DFT results

Crystal & Symmetry & System & Functional & Remark & Result \\
\hline
interstitial H in a non-crystalline In-Ga-Zn mixed oxide (In:Ga:Zn = 1:3:2 by moles of metal) & - & net charge +1, hydroxide with Zn–O = 2.04 and 2.36 Å, In–O = 2.13 Å, shortest noncovalent H···O distance 2.23 Å & DFT-r2SCAN & a learned potential made the glass; this method's wavenumbers just missed their lab check & harmonic O–H bond-stretching wavenumber 3644 1/cm; O–H bond distance 0.971 Å; Bader charge of H 0.58 e \\
H/Si(111) at a coverage of one H on every top-layer Si atom & - & etch step (*Si)3Si(NH2) + HF(g) → (*Si)2SiF(NH2) + *SiH (HF breaking the Si-Si back bond), in-plane cell area of 1.15 nm² & transition-state theory on RPBE//r²SCAN+rVV10 & r2SCAN+rVV10 missed its lab check on barriers & log₁₀ of the barrier-crossing rate (s⁻¹ per free site) from the gas phase at 25 °C and 1 Torr -27.3; log₁₀ of the barrier-crossing rate (s⁻¹ per free site) from the gas phase at 250 °C and 1 Torr -14.5; log₁₀ of the barrier-crossing rate (s⁻¹ per free site) from the gas phase at 600 °C and 1 Torr -7.6; log₁₀ of the surface reaction rate constant k (s⁻¹) from the adsorbed state at 25 °C -21.5; log₁₀ of the surface reaction rate constant k (s⁻¹) from the adsorbed state at 250 °C -7.0 \\
O vacancy near the amorphous Al$_{2}$O$_{3}$/amorphous In$_{3}$GaZn$_{2}$O$_{8}$ interface & - & 2.4 Å into the amorphous In3GaZn2O8 from interface 2, total charge +1, reaction: H in the O vacancy → the vacancy + H on a nearby anion & DFT-HSE06 & one path at one site in one model; may include a change elsewhere in the stack; not checked against measurements & forward activation energy 0.97 eV; back-reaction barrier, E$_{b}$,rev 1.15 eV; E$_{FS}$ − E$_{IS}$ -0.18 eV \\
amorphous In2O3 & - & O atom (bonded to 4 In; 3.97 Å from the defect) at interstitial H (charge -1; as H on metal; nearest metals In at 1.9 Å, In at 2.0 Å, In at 2.9 Å, In at 3.1 Å and In at 3.1 Å) & DFT-r2SCAN & not checked against measurements; a learned potential made the glass; usually not the lowest form at this charge; without the cell's charged background, about 0.2 eV higher per unit of positive charge; with the core hole its sign may differ & initial-state O 1s binding energy relative to the average for oxygen in the defect-free film 0.18 eV; initial-state oxygen 1s core-electron binding energy minus that of the same atom without the defect -0.02 eV \\
reaction Mo((CH3)3CN)2(N(CH3)2)2* → Mo((CH3)3CN)2(CH3NCH2)(N(CH3)2)* + H* on Mo(110) precovered with 9.1 H per nm² & - & A = 1.75 nm² & optB88-vdW//rev-vdW-DF2 & the same calculation in rev-vdW-DF2 missed its lab check on clean surfaces' barriers & reaction barrier measured from the adsorbed reactant 0.47 eV; E$_{TS}$ − E(gas-phase reactant) -3.73 eV; transition-state destabilization relative to the clean surface, both energies referenced to the gas (positive = less stable) 0.46 eV \\
MoO$_{2}$Cl$_{2}$–MoSi$_{2}$(110) adsorption system (tetragonal substrate, molybdenum/silicon surface termination) & - & - & optB88-vdW//rev-vdW-DF2 & the same calculation in rev-vdW-DF2 missed its lab check on binding energies & harmonic-oscillator adsorption free energy at 10 Pa, 200 °C -2.28 eV; harmonic-oscillator adsorption free energy at 10 Pa, 300 °C -1.99 eV; harmonic-oscillator adsorption free energy at 10 Pa, 400 °C -1.69 eV \\
Pt & Fm-3m & Cd on Pt's site & DFT-PBEsol & this method missed its lab check & isotropic elastic dipole (positive for lattice expansion) 4.7 eV \\
amorphous SiOCN with 11 at.% H (Si$_{40}$O$_{40}$N$_{18}$C$_{10}$H$_{14}$ model) & - & reaction Si-O + HF → Si-F + H-O of one molecule with one Si-O bond, local environment of one typical 1.66 Å bond: 2 O, 1 N and 1 C around the attacked Si, 2 Si around the departing O, with a 120° bond angle at the latter & rev-vdW-DF2 on r²SCAN+rVV10 geometries & barely checked against measurements; the glass is a bond-switching model; probably about 0.2 eV too low, to judge by coupled cluster on molecules; the attacked bond doesn't fully break & E(TS) − E(free molecule) − E(empty glass) 1.22 eV; reaction barrier measured from the molecule's most stable state beside the bond 1.65 eV \\
gas-phase reaction Ag(NEtMe) → Ag(NHMe) + C2H4 & - & - & transition-state theory on r²SCAN-D4//PBE0-D3(BJ) & not checked against measurements; the program warned about an electronic state & log10 of the HPL rate constant k∞ in s⁻¹ at 200 °C -7.5; log10 of the HPL rate constant k∞ in s⁻¹ at 300 °C -3.9; log10 of the HPL rate constant k∞ in s⁻¹ at 400 °C -1.3 \\
wurtzite GaN & P63mc & F on N's site next to a vacancy of Ga, charge -1, atom: N with 3 Ga at 1.85 to 1.86 Å, 2.1 Å from the defect & r²SCAN ΔSCF & such values missed their lab check & N 1s core-level shift relative to the perfect crystal -1.86 eV; N 1s BE shift due to initial-state effects, relative to the perfect lattice -1.90 eV; final-state term of the N 1s CLS (referenced to the defect-free bulk) 0.04 eV \\
F⁻-promoted Si–O bond hydrolysis of the SiO$_{2}$ cluster model SiF$_{3}$-OSiH$_{3}$ in water & - & microsolvated by 3 extra waters, 1 mol/L etchant, associative route & ωB97M-V/SMD//B3LYP-D4 & this method missed its lab check & ΔG$_{RC}$ relative to isolated reactants (T = 25 °C) 29.4 kJ mol⁻¹; ΔG for forming the first intermediate, an adduct, from the separate reactants at 25 °C -35.5 kJ mol⁻¹; Gibbs energy of the Si–O bond-forming transition state (TS2) at 25 °C measured from the reactants at infinite separation -21.0 kJ mol⁻¹; Gibbs free energy change from the separated reactants to the second intermediate, an adduct, at 25 °C -37.5 kJ mol⁻¹; relative free energy ΔG of the adduct INT3 at 25 °C with the separated reactants as reference 0.0 kJ mol⁻¹; Gibbs energy ΔG of the fourth TS (silicon–fluorine bond cleavage and hydrogen transfer) relative to the separate reactants at 25 °C 17.6 kJ mol⁻¹ \\
β-Si$_{3}$N$_{4}$(0001) with no adsorbed species & - & band of the C-H stretch of CH3 bonded to C (the 3rd highest in wavenumber of 3 such; one mode per cell) at the reacting site after the step Hf(NEtMe)4 → Hf(NEtMe)3* + NEtMe*, simulation cell of 1.5 nm² & rev-vdW-DF2 & not checked against measurements; the product may have lower forms & integrated IR absorption intensity per cell, polarised along the surface normal 14 km/mol \\
amorphous In-Ga-Zn oxide (In:Ga:Zn = 10:1:1) & - & In atom (bonded to 6 O; to 5 O without the defect; 2.68 Å from the defect) at interstitial H (charge -1; as a hydroxyl; nearest metals Zn at 2.5 Å, In at 2.6 Å, In at 2.7 Å, In at 3.4 Å and In at 3.6 Å) & DFT-r2SCAN & not checked against measurements; a learned potential made the glass; it may ionize in a larger cell; metals trap two of the electrons, and in HSE06 such forms are almost never as stable as charge +1; includes a lasting rearrangement of the glass; without the cell's charged background, about 0.2 eV higher per unit of positive charge; with the core hole its sign may differ & initial-state In 1s binding energy relative to the average for indium in the defect-free film 0.12 eV; initial-state indium 1s core-electron binding energy minus that of the same atom without the defect 0.28 eV \\
surface-fluorinated α-Al$_{2}$O$_{3}$(0001), 15.3 F nm⁻² & - & reaction Al* + F* + CH4(g) → Al(CH3)* + HF(g) at a top Al atom (originally bonded to 3 O and 3 F), cell area 1.37 nm² & ωB97M-V//r²SCAN+rVV10 & not checked against measurements & energy change on ligand uptake 2.91 eV \\
cleavage of SiH$_{2}$CH$_{2}$CHCH$_{2}$* into CH$_{2}$CHCH$_{2}$* and SiH$_{2}$* on PtSi(011) terminated by Si (axis convention b < a < c) & - & - & RPBE//rev-vdW-DF2 & - & reaction barrier measured from the adsorbed reactant 0.77 eV \\
H-covered 2×2 AlN(0001) with adsorbed N adatoms & - & reaction Ga(CH3)3(g) + H* → Ga(CH3)2* + CH4(g) (exchange with a surface group; the molecule's C atom bonds to the surface group's H atom, and the rest of the molecule stays on the surface) at a surface N adatom, surface supercell of 1.00 nm² & ωB97M-V//r²SCAN+rVV10 & not checked against measurements; a higher saddle may lie on the way & E$_{a}$ from the adsorbed state 1.66 eV; relative energy of the transition state (zero = separated reactants) 0.63 eV; reverse activation energy from the adsorbed products 1.88 eV \\
water-solvated SiH$_{2}$(SiH$_{3}$)-F & - & prior to attack on the bond marked by the dash & B3LYP-D4/C-PCM & - & Si-F bond distance (bond to the leaving group) 1.640 Å \\
bare Ru(0001) & - & reaction [C6H5N]H* + HfCpCl3 → [C6H5N]Hf(C5H5)Cl2* + HCl (HfCpCl3 = trichloro(cyclopentadienyl)hafnium) at a full inhibitor layer of aniline (bound by aniline → C6H6N* + ½ H2; 1.9 per nm²), 1.57 nm² cell, gas at 10 Pa & transition-state theory on optB88-vdW//r²SCAN+rVV10 & not checked against measurements; a higher saddle may lie on the way; from a constrained structure, not a true saddle; other bonds change too; the true top may be higher; with estimated vibrations & log₁₀ of the net reaction rate per surface site (s⁻¹) at 150 °C, side reactions ignored -7.7; log₁₀ of the net reaction rate per surface site (s⁻¹) at 250 °C, side reactions ignored -3.7; log₁₀ of the net reaction rate per surface site (s⁻¹) at 350 °C, side reactions ignored -1.0 \\
gas-phase dissociative electron attachment e⁻ + InMe2(NCO) → InMe(NCO) + CH3⁻ & - & - & ωB97M-V//ωB97X-D3(BJ) & not checked against measurements & E$_{th}$ (thermochemical, 0 K) 2.67 eV \\
AuCd-type MoIr & - & - & RPBE & not checked against measurements & total Fermi surface area, summed over both spins 43.9 Å⁻²; ⟨v$_{F}$⟩ 6.33 ×10⁵ m/s; DOS at E$_{F}$ 0.707 states/(eV atom) \\
Ge vacancy near the interface of SiO2 on relaxed Si0.75Ge0.25(001) & - & 7.9 Å into Si$_{0.75}$Ge$_{0.25}$ from interface 1, local environment 1 Ge + 3 Si & DFT-HSE06 & one site in one model; not converged with the cell's size; this method missed its lab check & (-1/-2) charge transition level above the VBM of Si$_{0.75}$Ge$_{0.25}$ 0.80 eV; E$_{c}$ − E(-1/-2), Si$_{0.75}$Ge$_{0.25}$ 0.20 eV; E$_{t}$ − E$_{v}$ (-1/-2), a-SiO$_{2}$ 4.97 eV; E$_{CBM}$(a-SiO$_{2}$) − ε(-1/-2) 2.50 eV \\
CH$_{3}$NC(CH$_{3}$)NCH$_{2}$* on Al/Ni-terminated NiAl(110) & - & - & RPBE//rev-vdW-DF2 & the same calculation in rev-vdW-DF2 missed its lab check & E$_{ads}$ (negative if bound) -0.96 eV; reaction energy to form it from the gases CH$_{4}$, NH$_{3}$ and H$_{2}$ 5.82 eV \\
amorphous-phase InGaZnO$_{4}$ & - & O atom (bonded to 2 In and 2 Zn; 2.78 Å from the defect) at interstitial H (charge -1; as H on metal; nearest metals In at 2.1 Å, In at 2.1 Å, Zn at 2.7 Å, Ga at 2.7 Å and In at 2.7 Å) & HSE06 on r²SCAN geometries & such values missed their lab check; a learned potential made the glass; usually not the lowest form at this charge; the sign means little, as η is near 1 & ¹⁷O QCC (C_Q) 1.55 MHz \\
the transition state in the aqueous cleavage of the Ga-O bond of Ga(OH)2(H2O)-OSi(OH)3 (a cluster model of a silicate of Ga) by OH⁻ & - & 3 further explicit waters, etchant at 1 mol/L, hydrolysis; at this point: Ga-O breaks and 2 H transfers & ωB97M-V/SMD//B3LYP-D4 & - & Wiberg index of the scissile Ga–O bond to the leaving group 0.33; charge of the central Ga in Knizia's intrinsic atomic orbital scheme 1.30 e; IAO-derived partial atomic charge on the O being displaced -0.94 e \\